DFT results

the reaction CN* → C* + N* on Ru(0001) precovered with 3.9 CN per nm² (1.02 nm² cell) was studied in rev-vdW-DF2, where its C-N bond length in the transition state (breaking bond) equals 1.83 angstrom, its ν‡ (magnitude of the imaginary frequency, fixed slab) equals 446 1/cm, its q_ads(TS), net Bader charge equals -1.11 e and its ΔZPE‡ (forward) equals -0.07 eV. the elementary step CH3NH* → CH3* + NH* on Si-terminated IrSi(011) (b < a < c setting) was studied in rev-vdW-DF2, where its C-N bond length in the transition state (breaking bond) equals 2.13 angstrom, its ν‡ (magnitude of the imaginary frequency, fixed slab) equals 572 1/cm, its q_ads(TS), net Bader charge equals -0.83 e and its ΔZPE‡ (forward) equals -0.13 eV. CN* → C* + N* on Rh(211) was studied in rev-vdW-DF2, where its C-N bond length in the transition state (breaking bond) equals 2.11 angstrom, its ν‡ (magnitude of the imaginary frequency, fixed slab) equals 354 1/cm, its q_ads(TS), net Bader charge equals -0.89 e and its ΔZPE‡ (forward) equals -0.04 eV.